Calculated properties

formula  symmetry  system  functional  remark  result
clean Cu(111)  -  reaction [C4H9S]* + Hf(NO3)4 → NO3* + [C4H9S]Hf(NO3)3 at a full inhibitor layer of butanethiol (bound by BuSH → C4H9S* + ½ H2; 6.1 per nm²), less one molecule per cell,, slab cell with a surface area of 1.48 nm²  r2SCAN+rVV10  not checked against measurements; from a constrained structure, not a true saddle; the products lie above the transition state  transition-state level, with the zero of energy at the separated reactants 0.86 eV
isolated F⁰–Ga⁰ atom pair  -  lowest state found, classical two-body scattering using the repulsive portion of V(R), COM collision energy  scalar-relativistic r2SCAN  not checked against measurements  σ<sub>MT</sub>(E = 100 eV) 2.49 Å²; σ<sub>MT</sub>(E = 300 eV) 1.46 Å²; σ<sub>MT</sub>(E = 1000 eV) 0.687 Å²; σ<sub>MT</sub>(E = 3000 eV) 0.314 Å²
amorphous mixed oxide of indium, gallium and zinc in the atomic proportions 4:2:3  -  O atom (bonded to 2 In, 1 Ga and 1 Zn; 3.08 Å from the defect) at an O vacancy (charge 0; the missing O was bonded to 1 In, 1 Ga and 2 Zn; nearest metals Ga at 1.7 Å, Zn at 1.9 Å, Zn at 2.0 Å, In at 2.9 Å and Ga at 3.2 Å)  r2SCAN meta-GGA  not checked against measurements; a learned potential made the glass; with the core hole its sign may differ  O 1s binding energy shift without final-state effects, relative to the O average in the defect-free film 0.29 eV; O 1s binding energy shift in the initial-state approximation, relative to the same atom without the defect -0.18 eV
wurtzite Ga<sub>0.75</sub>Sc<sub>0.25</sub>N doped with 8.33% In on the cation sites  -  zero stress, single Ga<sub>32</sub>Sc<sub>12</sub>In<sub>4</sub>N<sub>48</sub> SQS, monodomain state  HSE06 hybrid DFT  not checked against measurements  elastic stiffness coefficient c11 (Voigt notation) 295 GPa; elastic stiffness coefficient c12 (Voigt notation) 135 GPa; elastic stiffness coefficient c13 (Voigt notation) 116 GPa; elastic stiffness coefficient c33 (Voigt notation) 263 GPa; elastic stiffness coefficient c44 (Voigt notation) 80 GPa
wurtzite GaN  P63mc  K on Ga's site, charge -2, no free-carrier scattering, 1e20 defects/cm³, averaged over directions  HSE06 (partly with r2SCAN force constants) + T-matrix and Boltzmann transport  the same calculation in r2SCAN missed its lab check on dopants that give free carriers; the defect's scattering is probably a little low  thermal conductivity (lattice part, 200 K) 136 W/mK; thermal conductivity (lattice part, 400 K) 79.1 W/mK; thermal conductivity (lattice part, 600 K) 58.4 W/mK
F-terminated amorphous SiO<sub>2</sub> (4.1 F nm⁻²)  -  C atom (in C3H6O; bonded to O and 2 C, and to O of the surface) of reacted acetone (inserted into a surface Si-O bond), adsorbed at a surface density of 0.69 × 10¹⁴ per cm²  r2SCAN ΔSCF on r2SCAN+rVV10 geometries  not checked against measurements; one small patch, and a learned potential made the glass; the surface is metastable, as it has a lower form; other products may be lower  core-level C 1s binding-energy shift (relative to C bonded to O and 2 C in gaseous acetone) 0.77 eV; initial-state part of the C 1s shift (relative to C bonded to O and 2 C in gaseous acetone) 2.05 eV; final-state (screening) part of the C 1s shift (relative to C bonded to O and 2 C in gaseous acetone) -1.28 eV
ScAl  #221  randomly distributed Sc_Al substitutional defects, 6.1 defects per 100 lattice sites, i.e. 12% of the Al sublattice  DFT (PBEsol)  -  rms displacement u<sub>rms</sub> of atoms from their lattice sites 0.12 Å; largest principal strain against the perfect crystal at equal volume (in any cell, uncertain by up to 2 points) 0.7 %
gas-phase dissociative electron attachment e⁻ + TeMe(NHMe) → Te(NHMe) + CH3⁻  -  -  r2SCAN-D4//ωB97X-D3(BJ)  not checked against measurements  thermodynamic energy threshold E<sub>thr</sub> at 0 K 2.02 eV
gas-phase reaction In(NMe2)3 + H2O → In(NMe2)2(OH) + HNMe2  -  -  transition-state theory on PBE0-D3(BJ)  not checked against measurements; the saddle lies below the separated products; the reactants first form a complex; the barrier from the reactants' complex may be much higher; at the collision or kT/h limit  log10 of the pseudo-first-order rate coefficient (s⁻¹) at 200 °C under 100 Pa of the co-reactant 7.0
C  #227  substitutional Cu impurity (Cu<sub>C</sub>), charge +1, spin 1, about C3v symmetry, nucleus: Cu with 7 C at 1.79 to 2.48 Å, part of the defect and with the most spin  DD-PBE0 on HSE06 geometries  transition-metal guests' couplings missed their lab check; much of the isotropic part may be the PAW potential's error; the orbital term is left out, and may be large  A<sub>iso</sub>(⁶³Cu) -67.6 MHz
a-In-Zn-O (cation ratio In:Zn = 2:1)  -  In atom (bonded to 5 O at 2.01 to 2.27 Å), pristine structure from quench run 1  r2SCAN meta-GGA  such values missed their lab check, which had only other elements; a learned potential made the glass  ¹¹⁵In quadrupolar coupling constant C_Q -258 MHz; EFG asymmetry parameter η 0.51
amorphous In-Ga-Zn oxide (In:Ga:Zn = 2:1:1)  -  O atom (bonded to 1 Ga and 2 Zn; to 1 In, 1 Ga and 1 Zn without the defect; 2.39 Å from the defect) at an O vacancy (charge +2; the missing O was bonded to 2 In and 2 Zn; nearest metals Zn at 1.8 Å, Zn at 2.1 Å, In at 2.3 Å, In at 2.7 Å and Ga at 3.3 Å)  r2SCAN meta-GGA  such values missed their lab check; a learned potential made the glass; includes a lasting rearrangement of the glass  ¹⁷O QCC (C_Q) -4.16 MHz; EFG asymmetry parameter η 0.85
gas-phase reaction SiMe3I → SiMe2I + Me  -  -  ωB97M-V//PBE0-D3(BJ)  -  reaction enthalpy for bond cleavage at 298 K 389.0 kJ mol⁻¹; reaction Gibbs free energy at 298 K and 1 bar 337 kJ mol⁻¹; reaction Gibbs free energy at 500 K and 1 bar 302 kJ mol⁻¹; reaction Gibbs free energy at 700 K and 1 bar 267 kJ mol⁻¹
Pbcn Hf<sub>0.5</sub>Zr<sub>0.5</sub>O<sub>2</sub> (110) slab in vacuum (3 cation layers)  -  clean slab, Hf and Zr on alternating planes, indexed to a 5.0 × 5.7 × 5.2 Å bulk cell  LDA on r2SCAN+rVV10 geometries  not checked against measurements  surface formation energy (mean of both faces) 1.55 J m⁻²; energy measured from that of the bulk P21/c monoclinic structure 827.4 meV per cation; total energy of the corresponding bulk phase relative to the bulk m-phase (P21/c) 194.3 meV per cation; absolute electrostatic potential energy difference between the vacuum regions on either side of the slab 0.00 eV
gas-phase ligand exchange between WF<sub>6</sub> and SiH<sub>2</sub>I<sub>2</sub> to form WF<sub>5</sub>I and SiH<sub>2</sub>FI  -  -  ωB97X-D3(BJ)  -  ΔS<sub>rxn</sub> at 298 K and 1 bar 21.1 J/(mol K); ΣZPE(products) − ΣZPE(reactants) 0.1 kJ mol⁻¹
Rh  #225  vacancy-mediated migration of Ag, substitutional on the Rh site, paired with V_Rh  r2SCAN meta-GGA  this method missed its lab check on differences between solutes  diffusion activation energy at the equilibrium vacancy concentration 3.48 eV; activation energy of diffusion at a fixed vacancy concentration 1.64 eV